Calculated properties

With optB88-vdW//r2SCAN+rVV10, we obtain for MoCl5 adsorbed on a full inhibitor layer of aniline (bound by aniline + OH* → C6H6N* + H2O; 4.5 per nm²), less one molecule per cell, on amorphous Al2O3 with 7.2 OH/nm² (1.11 nm² cell) (remark: not checked against measurements; one patch of a glass that a learned potential made; the adsorbed precursor has a lower state, perhaps behind a barrier; the slab has a lower form) an adsorption energy for molecular (undissociated) adsorption, negative if favourable of -0.85 eV.
With r²SCAN, we obtain for interstitial H paired with Al substituting for Cu in Cu (Fm-3m) (108-site supercell, 4.00 Å apart, sharing 1 host neighbour, H beside 6 Cu) a d_min(H-Cu) of 1.82 Å.